{"formula": "star-C4 adsorbed on Al-terminated Al3Ti(110)", "case": "star-C4: three bare carbon atoms around a fourth", "xc": "rev-vdW-DF2", "work-function difference between the surface with and without the adsorbate, one adsorbate per 1.4 nm² [eV]": 0.03, "highest adsorbate normal-mode frequency (harmonic approximation) [cm^-1]": 1270}
{"formula": "Si2H6 adsorbed on θ-TaN(0001), with a full layer of NH in the places of the next N", "case": "coverage 1.12 per nm², intact", "xc": "r2SCAN+rVV10", "remark": "an idealized termination", "change in work function on adsorption (ΔΦ) [eV]": 0.08}
{"formula": "Al(MeCp)(CH3) adsorbed on Al/Sc-terminated Al3Sc(111)", "xc": "rev-vdW-DF2", "work-function difference between the surface with and without the adsorbate, one adsorbate per 1.16 nm² [eV]": -0.53, "highest adsorbate normal-mode frequency (harmonic approximation) [cm^-1]": 3117}
{"formula": "atomic Al adsorbed on Al-terminated θ-CuAl2(001) precovered with 2.7 dmap per nm²", "case": "1.83 nm² cell, dmap: 1-dimethylamino-2-propoxide", "xc": "rev-vdW-DF2", "remark": "the surface itself rearranges; the search may have missed a lower arrangement of the layer", "ΔΦ_ads [eV]": -0.29, "highest adsorbate normal-mode frequency (harmonic approximation) [cm^-1]": 375}
{"formula": "SiHMe3 adsorbed on bare Ti(0001)", "case": "coverage 0.84 per nm², intact", "xc": "r2SCAN+rVV10", "remark": "the slab's magnetism is unchecked; the slab's magnetism is probably much exaggerated; at best metastable, as a reacted form is lower in r2SCAN+rVV10", "change in work function on adsorption (ΔΦ) [eV]": -0.80, "magnitude of the net Hirshfeld spin moment on the adsorbate [μ_B]": 0.45}
{"formula": "Si2H6 on clean TiN(100)", "case": "coverage 0.86 per nm², intact", "xc": "r2SCAN+rVV10", "change in work function on adsorption (ΔΦ) [eV]": 0.27}
{"formula": "Si5H12(ads) on clean Cu(111)", "case": "coverage 1.14 per nm², intact", "xc": "r2SCAN+rVV10", "remark": "partly dissociated, with a bond stretched by over 18%; at best metastable, as a reacted form is lower in r2SCAN+rVV10", "change in work function on adsorption (ΔΦ) [eV]": -0.50}
{"formula": "CH2C adsorbed on the Si/Ti-terminated Ti5Si3(0001) surface", "xc": "rev-vdW-DF2", "remark": "the program warned about an electronic state", "work-function difference between the surface with and without the adsorbate, one adsorbate per 1.44 nm² [eV]": -0.10, "highest adsorbate normal-mode frequency (harmonic approximation) [cm^-1]": 2992}
{"formula": "atomic aluminum adsorbed on rhodium (111) with AlF preadsorbed at 11.9 per nm²", "case": "1.01 nm² cell", "xc": "rev-vdW-DF2", "remark": "the layer rearranges into a higher form than its reference, and a lower one may exist; the search may have missed a lower arrangement of the layer", "ΔΦ_ads [eV]": 0.14, "highest adsorbate normal-mode frequency (harmonic approximation) [cm^-1]": 386}
{"formula": "C2H2 adsorbed on bare Ir(111)", "case": "coverage 0.98 per nm², intact", "xc": "r2SCAN+rVV10", "change in work function on adsorption (ΔΦ) [eV]": -0.48}
{"formula": "CF2(ads) on clean Al(111)", "case": "coverage 0.91 per nm², intact", "xc": "r2SCAN+rVV10", "remark": "at best metastable, as a reacted form is lower in r2SCAN+rVV10", "change in work function on adsorption (ΔΦ) [eV]": 0.39}
{"formula": "Si2H6(ads) on clean Pt(111)", "case": "coverage 0.94 per nm², reacted: split into 2 × SiH (on Pt) and 4 × H (on Pt), 4 Si-H and 1 Si-Si bonds opened", "xc": "r2SCAN+rVV10", "change in work function on adsorption (ΔΦ) [eV]": -0.90}